Simulation summary

Mg2Cd intermetallic in Pnma / r2SCAN meta-GGA / ΔE_f: -0.08 eV atom⁻¹
WMo2Se2S4 in P3m1 / r²SCAN+D4 / electron DOS mass: 2.29 mₑ / minimum interband spacing to the next-higher band over near-edge electron states: 0.00 eV / lightest principal electron mass: 0.43 mₑ / CB to CB+1 separation ΔE at the CBM k-point: 0.00 eV / hole DOS mass: 2.05 mₑ / smallest energy separation to the next band among states near the valence band maximum: 0.07 eV
K2PbI2F2 in I4/mmm / HSE06 hybrid DFT / theoretical direct band gap: 3.92 eV
PaGa3 intermetallic in Pm-3m / anisotropic Eliashberg theory in PBEsol / superconducting transition temperature from anisotropic Eliashberg theory: 0.2 K
barium bismuth arsenide Ba2BiAs2 in Immm / r²SCAN+rVV10 / mean atomic volume: 31.4 Å³/atom
cesium cadmium tin antimonide Cs2Cd2SnSb in P4mm / r2SCAN meta-GGA / phonon-limited electrical resistivity at 300 K in the lowest-resistivity direction: 38.50 micro-ohm cm / maximum-to-minimum directional resistivity ratio: 40.15 / r2SCAN electron-phonon resistivity at 77 K in the Ziman approximation: 13.14 micro-ohm cm / phonon-limited temperature coefficient of resistivity α (r2SCAN, 300 K): 0.34 % per K / Drude momentum relaxation time at T = 300 K calculated with r²SCAN: 11.5 fs / intraband plasma energy at the r2SCAN level: 2.73 eV
KF3 in P4/mbm / r²SCAN+rVV10 / mean atomic volume: 15.2 Å³/atom
CaY2Co2 intermetallic in R-3m / DFT (PBEsol) / lowest optical phonon frequency ω_opt(Γ): 55 cm^-1 / highest Γ-point phonon frequency without LO–TO splitting: 266 cm^-1 / Ca vibrational wavenumber (in phase with its own images): 80 cm^-1
Na3PS4 (sodium thiophosphate) in Pmn21 / r2SCAN meta-GGA / r2SCAN-calculated ε_inf: 3.18
calcium tantalum nitride CaTaN2 in R-3m / anisotropic Eliashberg theory in r²SCAN / superconducting transition temperature from anisotropic Eliashberg theory with the r2SCAN functional: 16.6 K
cesium mercury carbide Cs6HgC48 in P6/mmm / r²SCAN, for the best-conducting or the mean polarisation / lowest plasmon energy (best-conducting or mean polarization): 2.31 eV
vanadium iridium boride V3IrB4 in P-6m2 / r2SCAN meta-GGA / mean atomic volume: 9.3 Å³/atom
Li2Th(CN2)3 in P3112 / r2SCAN meta-GGA / ΔE_f: -0.74 eV atom⁻¹
Na2MgSiS4 in Pc / r2SCAN meta-GGA / mass density: 1.99 g/cm³ / ΔE vs. competing phases: 28 meV per atom / cohesive energy per atom: 3.83 eV atom⁻¹
vacancy-ordered double perovskite cesium hexaiodostannate / HSE06 hybrid DFT / theoretical direct band gap: 0.77 eV
NaHS in R3m / HSE06 hybrid DFT / theoretical electronic band gap: 4.40 eV
Bi(CN2)F in Pmmm / HSE06 hybrid DFT / magnetization M: 0.00 Bohr magnetons per atom
hafnium rhenium silicide HfReSi in P-62m / r²SCAN+rVV10 / intraband plasma frequency maximised over crystal directions: 3.22 eV / plasma frequency anisotropy (ω_p,max − ω_p,min): 1.41 eV
potassium silver titanium selenide KAg3TiSe4 in P-43m / r2SCAN meta-GGA / p-type Fermi surface complexity factor N_v*K* (10²¹ cm⁻³, 600 K): 2.8
Cs3Pb2I2Cl5 in I4/mmm / r²SCAN+rVV10 / ΔE_f: -1.74 eV atom⁻¹
gold gallium sulfide AuGaS3 in Pmma / HSE06+D3 / theoretical direct band gap: 0.96 eV / bandgap calculated with spin–orbit coupling (SOC): 0.91 eV / mass density: 5.73 g/cm³ / ΔE vs. competing phases: 72 meV per atom
SrV2O6 in C2/m / DD-r²SCANH with spin-orbit coupling / DD-r2SCANH minimum direct gap minus fundamental gap: 0.06 eV
Li4AgH3 in I4mm / vdW-DF3-opt2 / magnetization M: 0.00 Bohr magnetons per atom
LuRh intermetallic in Pm-3m / phonons alone in r²SCAN, at 300 K / electron λ_mfp (300 K, r2SCAN): 45.5 nm